1. gaseous MoCl4(NMe2), name: tetrachloro(dimethylamido)molybdenum: binary-encounter-Bethe (BEB) theory on Hartree-Fock orbitals with an ωB97M-V threshold (remark: not checked against measurements) total electron-impact ionization cross section at 10 eV 0.0974 Å², total electron-impact ionization cross section at 12 eV 0.500 Å², total electron-impact ionization cross section at 15 eV 2.87 Å²
2. gaseous Se(NHMe)2, name: bis(methylamido)selenium: binary-encounter-Bethe (BEB) theory on G0W0 levels//ωB97X-D3(BJ) (remark: not checked against measurements) total electron-impact ionization cross section at 10 eV 0.431 Å², total electron-impact ionization cross section at 12 eV 1.38 Å², total electron-impact ionization cross section at 15 eV 3.05 Å², total electron-impact ionization cross section at 20 eV 6.48 Å², total electron-impact ionization cross section at 30 eV 11.3 Å², total electron-impact ionization cross section at 50 eV 15.1 Å²